{"formula": "triclinic Pd4 Ta1 V3", "sg": "P-1", "xc": "DFT-r2SCAN", "N(E) within ~0.4 eV of EF [states/eV per atom]": 0.840, "energy relative to the ordered I4mm structure [meV atom⁻¹]": -7.995}
{"formula": "tetragonal Pd12 Ta1 Ti1 V2", "sg": "I4/mmm", "xc": "DFT (LDA)", "N(E) within ~0.4 eV of EF [states/eV per atom]": 0.778, "highest spin moment of any atom [μ_B]": 1.546}
{"formula": "monoclinic P1 S4 Sb3 Tl4", "sg": "Cm", "xc": "DFT-PBEsol", "N(E) within ~0.4 eV of EF [states/eV per atom]": 0.202}
{"formula": "tetragonal In1 Pt2 U1", "sg": "I4/mmm", "xc": "OFR2", "N(E) within ~0.4 eV of EF [states/eV per atom]": 1.165, "highest spin moment of any atom [μ_B]": 1.832}
{"formula": "orthorhombic Ge1 P1 Zr3", "sg": "Cmcm", "xc": "BEEF-vdW", "N(E) within ~0.4 eV of EF [states/eV per atom]": 0.623}
{"formula": "tetragonal Cu4 Pd3 Pt1", "sg": "P4/mmm", "case": "P4/mmm ordering, 50% unlike pairs", "xc": "DFT-HSE06", "N(E) within ~0.4 eV of EF [states/eV per atom]": 0.584}
{"formula": "tetragonal Br2 Fe2 O4 Sr3", "sg": "I4/mmm", "xc": "r2SCAN+rVV10", "N(E) within ~0.4 eV of EF [states/eV per atom]": 0.229, "spin polarization near EF [%]": -68.84, "highest spin moment of any atom [μ_B]": 3.474}
{"formula": "Hf3SnC2", "sg": "P63/mmc", "xc": "BEEF-vdW", "N(E) within ~0.4 eV of EF [states/eV per atom]": 0.256}